Simulation summary

Compound	Case	Theory	Remark	Result
the aqueous cleavage of the Si-O bond of Si(SiH3)3-OH (a cluster model of silicon) by OH⁻	3 further explicit waters, etchant at 1 mol/L, associative path	ωB97M-V/SMD//B3LYP-D4	this method missed its lab check	Gibbs energy of activation at 25 °C taken as the largest increase from the reactants or any preceding minimum 52.3 kJ/mol; lg(k/s⁻¹) per bond from Eyring theory at 25 °C and c(etchant) = 1 mol/L 3.6; log10 k$_{Eyring}$ (second order, per bond, k in L mol⁻¹ s⁻¹, dilute limit, 25 °C) 6.8
the aqueous cleavage of the Y-O bond of YF2(H2O)-OY(OH)2(H2O) (a cluster model of Y2O3) by HCl	3 further explicit waters, etchant at 1 mol/L, its parts already together, a path on which the metal first binds the new group	PBE0-D3(BJ)/SMD//B3LYP-D4	this method missed its lab check; the metal has fewer neighbors than in many solids, so may react far more easily than its film; the metal may hold too few waters; ωB97M-V's barriers on metals are below measured ones; forms with a further bridge, which can be much lower, were left out	Gibbs energy of activation at 25 °C taken as the largest increase from the reactants or any preceding minimum 33.0 kJ/mol; log10(k$_{Eyring}$/s⁻¹) per bond at 25 °C with 1 mol/L pre-associated etchant 7.0
the aqueous cleavage of the Si-O bond of Si(OH)3-OB(OH)2 (a cluster model of borosilicate glass) by F⁻ with NH4⁺	3 further explicit waters, etchant at 1 mol/L, its parts already together, associative path	r2SCAN-D4/SMD//B3LYP-D4	this method missed its lab check	Gibbs energy of activation at 25 °C taken as the largest increase from the reactants or any preceding minimum 47.2 kJ/mol; log10(k$_{Eyring}$/s⁻¹) per bond at 25 °C with 1 mol/L pre-associated etchant 4.5
Zr(OH)$_{3}$–OZr(OH)$_{3}$ + H$_{3}$O⁺(aq) (Zr–O acid hydrolysis, ZrO$_{2}$ cluster model)	6 extra explicit H2O, [etchant] = 1 M, hydrolysis pathway	LC-ωPBE-D3(BJ)/SMD//B3LYP-D4	this method missed its lab check; the metal has fewer neighbors than in many solids, so may react far more easily than its film; the metal may hold too few waters; ωB97M-V's barriers on metals are below measured ones; forms with a further bridge, which can be much lower, were left out	Gibbs energy of activation at 25 °C taken as the largest increase from the reactants or any preceding minimum 65.6 kJ/mol; lg(k/s⁻¹) per bond from Eyring theory at 25 °C and c(etchant) = 1 mol/L 1.3
HF together with H$_{3}$O⁺ cleaving the Si–H bond of Si(SiH$_{3}$)(OH)$_{2}$–H in water, a silicon cluster model	3 additional explicit water molecules, 1 M preassociated etchant, associative pathway	ωB97M-V/SMD//B3LYP-D4	this method missed its lab check	Gibbs energy of activation at 25 °C taken as the largest increase from the reactants or any preceding minimum 67.5 kJ/mol; log10(k$_{Eyring}$/s⁻¹) per bond at 25 °C with 1 mol/L pre-associated etchant 1.0
cleavage of the Sc–O bond by HF in water for the Sc(OH)$_{2}$(H$_{2}$O)-OSc(OH)$_{2}$(H$_{2}$O) cluster model of Sc$_{2}$O$_{3}$	3 additional explicit water molecules, 1 M etchant, pathway in which the metal first binds the incoming group	ωB97M-V/C-PCM//B3LYP-D4	this method missed its lab check; the metal has fewer neighbors than in many solids, so may react far more easily than its film; the metal may hold too few waters; ωB97M-V's barriers on metals are below measured ones; forms with a further bridge, which can be much lower, were left out	Gibbs energy of activation at 25 °C taken as the largest increase from the reactants or any preceding minimum 38.4 kJ/mol; lg(k/s⁻¹) per bond from Eyring theory at 25 °C and c(etchant) = 1 mol/L 6.1
Sn-N scission by HF$_{2}$⁻ at an oxidized Sn nitride surface (aqueous, cluster model Sn(OH)$_{3}$-NHSn(OH)$_{3}$)	3 additional explicit water molecules, 1 M etchant, pathway in which the metal first binds the incoming group	ωB97M-V/C-PCM//B3LYP-D4	this method missed its lab check; the metal has fewer neighbors than in many solids, so may react far more easily than its film; the metal may hold too few waters; ωB97M-V's barriers on metals are below measured ones; forms with a further bridge, which can be much lower, were left out	Gibbs energy of activation at 25 °C taken as the largest increase from the reactants or any preceding minimum 73.2 kJ/mol; lg(k/s⁻¹) per bond from Eyring theory at 25 °C and c(etchant) = 1 mol/L 0.0
the aqueous oxidation of the Si-Si bond of SiH(OH)-Si on an edge of a ten-atom cage cut from silicon and capped with H, as on a (100) face (a cluster model of silicon) by peracetic acid with HF	3 further explicit waters, etchant at 1 mol/L, its parts already together, an alternative to the lowest path found, multistep oxidation	ωB97M-V/C-PCM//B3LYP-D4	this method missed its lab check	Gibbs energy of activation at 25 °C taken as the largest increase from the reactants or any preceding minimum 86.3 kJ/mol
the aqueous cleavage of the Si-C bond of SiF3-CH2Cl (a cluster model of a low-k film, as made or after a plasma) by HF	3 further explicit waters, etchant at 1 mol/L, associative path	r2SCAN-D4/SMD//B3LYP-D4	this method missed its lab check	Gibbs energy of activation at 25 °C taken as the largest increase from the reactants or any preceding minimum 111.8 kJ/mol; lg(k/s⁻¹) per bond from Eyring theory at 25 °C and c(etchant) = 1 mol/L -6.8
SiH(SiH$_{3}$)$_{2}$-H + HO$_{2}$⁻ reaction (aqueous Si-H oxidation, cluster model of Si)	additional explicit waters: none, etchant: 1 mol/L, oxidation mechanism: stepwise	ωB97M-V/SMD//B3LYP-D4	this method missed its lab check; probably too high, as this functional overestimates saddles with a long O-O bond; with so few waters the barrier may be far off	Gibbs energy of activation at 25 °C taken as the largest increase from the reactants or any preceding minimum 64.0 kJ/mol; lg(k/s⁻¹) per bond from Eyring theory at 25 °C and c(etchant) = 1 mol/L 1.6; log10 k$_{Eyring}$ (second order, per bond, k in L mol⁻¹ s⁻¹, dilute limit, 25 °C) 3.0
Ti–N hydrolysis step in wet etching of surface-oxidized titanium nitride by aqueous acid (H$_{3}$O⁺ on the Ti(OH)$_{3}$-NHTi(OH)$_{3}$ cluster)	3 extra explicit H2O, [etchant] = 1 M, hydrolysis pathway	PBE0-D3(BJ)/SMD//B3LYP-D4	this method missed its lab check; rough, as its top isn't a saddle; the metal has fewer neighbors than in many solids, so may react far more easily than its film; the metal may hold too few waters; ωB97M-V's barriers on metals are below measured ones; forms with a further bridge, which can be much lower, were left out	Gibbs energy of activation at 25 °C taken as the largest increase from the reactants or any preceding minimum 26.0 kJ/mol; lg(k/s⁻¹) per bond from Eyring theory at 25 °C and c(etchant) = 1 mol/L 8.2
cleavage of the Al–Sb bond by H$_{3}$PO$_{4}$ in water for the Al(OH)$_{2}$(H$_{2}$O)-SbH$_{2}$ cluster model of AlSb	with 3 more explicit water molecules and 1 mol dm⁻³ etchant, entering group attaches to the metal first, not the most favourable route found	ωB97M-V/C-PCM//B3LYP-D4	this method missed its lab check; the metal has fewer neighbors than in many solids, so may react far more easily than its film; the metal may hold too few waters; ωB97M-V's barriers on metals are below measured ones	Gibbs energy of activation at 25 °C taken as the largest increase from the reactants or any preceding minimum 41.7 kJ/mol
the aqueous cleavage of the Si-O bond of SiH2(GeH3)-OH (a cluster model of SiGe) by HF	3 further explicit waters, etchant at 1 mol/L, associative path	ωB97M-V/SMD//B3LYP-D4	this method missed its lab check	Gibbs energy of activation at 25 °C taken as the largest increase from the reactants or any preceding minimum 58.0 kJ/mol; lg(k/s⁻¹) per bond from Eyring theory at 25 °C and c(etchant) = 1 mol/L 2.6; log10 k$_{Eyring}$ (second order, per bond, k in L mol⁻¹ s⁻¹, dilute limit, 25 °C) 2.6
breaking by HF$_{2}$⁻ in the presence of NH$_{4}$⁺, in water, of the Si-Si bond of an edge SiH$_{2}$-Si on a ten-atom silicon cage capped with H (a (100)-face cluster model of silicon)	3 additional explicit water molecules, 1 M preassociated etchant, associative pathway	r2SCAN-D4/SMD//B3LYP-D4	this method missed its lab check; rough, as its top isn't a saddle; B3LYP-D4 and ωB97M-V disagree, so the saddle may be misplaced	Gibbs energy of activation at 25 °C taken as the largest increase from the reactants or any preceding minimum 108.0 kJ/mol; log10(k$_{Eyring}$/s⁻¹) per bond at 25 °C with 1 mol/L pre-associated etchant -6.1
aqueous-phase hydrolysis of the Si-Ge linkage by water in the SiH$_{2}$(GeH$_{3}$)-GeH$_{3}$ cluster representing SiGe	pure water, 6 explicit water molecules added, via the associative pathway	LC-ωPBE-D3(BJ)/SMD//B3LYP-D4	this method missed its lab check; ωB97M-V's barriers for Ge and SiGe are far above those from measured etch rates	Gibbs energy of activation at 25 °C taken as the largest increase from the reactants or any preceding minimum 115.4 kJ/mol; per-bond log10 TST rate (rate in s⁻¹) in water alone at T = 25 °C -7.4
aqueous reaction SiF$_{3}$-N(SiH$_{3}$)$_{2}$ + F⁻ (Si–N cleavage, SiN_x cluster model)	4 additional explicit H₂O, etchant at 1 mol L⁻¹, associative reaction path	ωB97M-V/SMD//B3LYP-D4	this method missed its lab check; ωB97M-V's Si-N barriers are far below those from measured etch rates	Gibbs energy of activation at 25 °C taken as the largest increase from the reactants or any preceding minimum 54.9 kJ/mol; lg(k/s⁻¹) per bond from Eyring theory at 25 °C and c(etchant) = 1 mol/L 3.2
Ge–Ge bond scission by HF$_{2}$⁻ in water for the germanium model cluster Ge(OH)F$_{2}$–GeH$_{3}$	3 additional explicit H₂O, etchant at 1 mol L⁻¹, associative reaction path	ωB97M-V/C-PCM//B3LYP-D4	this method missed its lab check; B3LYP-D4 and ωB97M-V disagree, so the saddle may be misplaced; ωB97M-V's barriers for Ge and SiGe are far above those from measured etch rates	Gibbs energy of activation at 25 °C taken as the largest increase from the reactants or any preceding minimum 133.4 kJ/mol; lg(k/s⁻¹) per bond from Eyring theory at 25 °C and c(etchant) = 1 mol/L -10.6
In-As bond oxidation in an aqueous medium with Cl$_{2}$ as the oxidizing agent (InAs represented by an In(OH)$_{2}$(H$_{2}$O)-AsH$_{2}$ cluster)	with 3 more explicit water molecules and 1 mol dm⁻³ etchant, oxidation in more than one step, not the most favourable route found	PBE0-D3(BJ)/SMD//B3LYP-D4	this method missed its lab check; rough, as a constrained structure stands in for a saddle; the metal has fewer neighbors than in many solids, so may react far more easily than its film; the metal may hold too few waters; ωB97M-V's barriers on metals are below measured ones	Gibbs energy of activation at 25 °C taken as the largest increase from the reactants or any preceding minimum 24.5 kJ/mol
the aqueous cleavage of the Zr-N bond of Zr(OH)3-NHZr(OH)3 (a cluster model of the oxidised surface of a nitride of Zr) by HF2⁻	3 further explicit waters, etchant at 1 mol/L, a path on which the metal first binds the new group	ωB97M-V/SMD//B3LYP-D4	this method missed its lab check; the metal has fewer neighbors than in many solids, so may react far more easily than its film; the metal may hold too few waters; ωB97M-V's barriers on metals are below measured ones; forms with a further bridge, which can be much lower, were left out	Gibbs energy of activation at 25 °C taken as the largest increase from the reactants or any preceding minimum 65.0 kJ/mol; lg(k/s⁻¹) per bond from Eyring theory at 25 °C and c(etchant) = 1 mol/L 1.4
aqueous-phase hydrolysis of the Ti-O linkage by water in the Ti(OH)$_{3}$-OTi(OH)$_{3}$ cluster representing TiO$_{2}$	hydrolysis pathway, in pure water, 2 extra water molecules treated explicitly	r2SCAN-D4/SMD//B3LYP-D4	this method missed its lab check; the metal has fewer neighbors than in many solids, so may react far more easily than its film; the metal may hold too few waters; ωB97M-V's barriers on metals are below measured ones; forms with a further bridge, which can be much lower, were left out	Gibbs energy of activation at 25 °C taken as the largest increase from the reactants or any preceding minimum 35.3 kJ/mol; per-bond log10 TST rate (rate in s⁻¹) in water alone at T = 25 °C 6.6
cleavage of B-O in B(OH)F-OSi(OH)$_{3}$ (cluster model for borosilicate glass) by OH⁻/N(CH$_{3}$)$_{4}$⁺ in aqueous media	reactants plus 3 explicit H2O, preformed etchant complex conc. 1 M, associative mechanism, alt. to lowest path found	PBE0-D3(BJ)/SMD//B3LYP-D4	this method missed its lab check	Gibbs energy of activation at 25 °C taken as the largest increase from the reactants or any preceding minimum 69.6 kJ/mol
the aqueous cleavage of the Si-C bond of SiF3-CH2Si(OH)3 (a cluster model of SiC or SiCO) by F⁻	3 further explicit waters, etchant at 1 mol/L, an alternative to the lowest path found, associative path	r2SCAN-D4/SMD//B3LYP-D4	this method missed its lab check; the vibrations don't confirm a saddle	Gibbs energy of activation at 25 °C taken as the largest increase from the reactants or any preceding minimum 115.4 kJ/mol
H$_{3}$PO$_{4}$-induced scission of the Si–O linkage of Si(OH)$_{3}$-OH in the aqueous phase	explicit solvation by 2 further H2O, 1 mol dm⁻³ etchant, associative mechanism as an alternative to the lowest route found	ωB97M-V/C-PCM//B3LYP-D4	this method missed its lab check	Gibbs energy of activation at 25 °C taken as the largest increase from the reactants or any preceding minimum 50.4 kJ/mol
hydrated F⁻ cleaving the Si-Si bond of SiH$_{3}$-SiH$_{3}$, a cluster model of silicon	4 additional explicit H₂O, etchant at 1 mol L⁻¹, associative reaction path	PBE0-D3(BJ)/SMD//B3LYP-D4	this method missed its lab check; rough, as its top isn't a saddle	Gibbs energy of activation at 25 °C taken as the largest increase from the reactants or any preceding minimum 92.0 kJ/mol; lg(k/s⁻¹) per bond from Eyring theory at 25 °C and c(etchant) = 1 mol/L -3.3